First-principles data

TaRu7 (Fm-3m) / PBEsol / average volume per atom 13.8 Å³ per atom